Computed values

Task: estimate the r²SCAN ΔSCF on r²SCAN+rVV10 geometries result for a Cl atom (bonded to Si, and to Ru of the surface) of intact adsorbed SiCl4 on (2×2)-O/Ru(0001) (0.25 ML, hcp hollow) (adsorbed at a surface density of 0.99 × 10¹⁴ per cm²) (remark: not checked against measurements; at best metastable, as a reacted form is lower).
Answer: ΔBE(Cl 2p3/2) vs. Cl bonded to Si in SiCl₄(g) (adsorbate-free surface work function Φ added) -1.23 eV, initial-state part of BE(Cl 2p3/2) + Φ(adsorbate-free surface) − BE(2p3/2 of Si-bonded Cl in SiCl₄ gas) 1.19 eV and final-state effect on the Cl 2p3/2 core-electron binding energy shift from Cl bonded to Si in gaseous SiCl₄, with energy scales aligned by adding the adsorbate-free surface's work function -2.42 eV